Calculated properties

DFT (r2SCAN) predicts that Hf8MnCo2 (C2/m) has an average Hf Bader charge of 0.79 e, an average Mn Bader charge of -2.05 e and an average Co Bader charge of -2.12 e. DFT (r2SCAN) predicts that Y₈CSe₄S₃ (R3̄m) has a bare Drude plasma energy of 2.95 eV, a minimum unscreened ħω_p over polarizations of 2.57 eV, a ħω of the lowest plasmon of 2.33 eV, a transparency bandwidth above the plasmon resonance of 0.00 eV, a quasi-static Q_LSPR (−ε_1/ε_2) at 633 nm of 0.65 and a solar absorptance of an opaque sample of 49 %. DFT (r2SCAN) predicts that Ca₄AlSn₈ (Pmm2) has a formation enthalpy of -0.39 eV/atom. DFT (r2SCAN) predicts that ScMg₂Rh₅P₂ (P4/mbm) has a scandium 3d density of states at the Fermi energy per eV per scandium atom of 0.40, a rhodium 4d density of states at the Fermi energy per eV per rhodium atom of 0.31 and a phosphorus 3p density of states at the Fermi energy per eV per phosphorus atom of 0.23. DFT (r2SCAN) predicts that RbNaInF₅ (C2/c) has a rubidium electric field gradient (V_zz) of 5.62 ×10²¹ V/m², an EFG asymmetry parameter η at the Rb site of 0.61, an absolute value of the nuclear quadrupole coupling constant of rubidium of 18.2 MHz, a highest NQR transition frequency for Rb of 9.63 MHz, a sodium electric field gradient (V_zz) of 1.04 ×10²¹ V/m² and an EFG asymmetry parameter η at the Na site of 0.16. DFT (r2SCAN) predicts that La₂RhIrGa (P4/nmm) has a formation enthalpy of -0.81 eV/atom. DFT (r2SCAN) predicts that Ba₄Ag₃Sn (Pmm2) has an Im ε_inter at ħω = 0.5 eV of 45, an Im ε_inter at ħω = 0.75 eV of 27, an Im ε_inter at ħω = 1 eV of 21, an Im ε_inter at ħω = 1.25 eV of 19, an Im ε_inter at ħω = 1.5 eV of 19 and an Im ε_inter at ħω = 2 eV of 9.7. DFT (r2SCAN) gives CoNi₅ (P4/mmm) a reflectance at 450 nm of 69 %, a reflectance at 550 nm of 67 %, a reflectance at 633 nm of 68 % and a reflectance at 650 nm of 68 %. DFT (r2SCAN) predicts that Fe₃Co₂Ni₃ (Immm) has a formation enthalpy of -0.06 eV/atom. DFT (r2SCAN) predicts that ErTi₂Ga₄ (I4/mmm) has an Im ε_inter at ħω = 0.5 eV of 56, an Im ε_inter at ħω = 0.75 eV of 42, an Im ε_inter at ħω = 1 eV of 29, an Im ε_inter at ħω = 1.25 eV of 21, an Im ε_inter at ħω = 1.5 eV of 18 and an Im ε_inter at ħω = 2 eV of 21. DFT (r2SCAN) predicts that YMgRh₄Al₂ (P4/mmm) has a wavelength at the reflectance minimum of 460 nm and a dip reflectivity R_dip of 41 %. r2SCAN+U+rVV10 predicts that Ti₃SeBr₇ (P3) has a magnetic moment per atom of 0.27 μB/atom.